PF on the Al-terminated (100) surface of RuAl was studied in rev-vdW-DF2 (remark: some starts fell apart, so it may be short-lived), where its minimum bond length from adsorbed-species phosphorus to surface aluminum equals 2.55 Å and its intra-adsorbate F–P bond length equals 1.68 Å.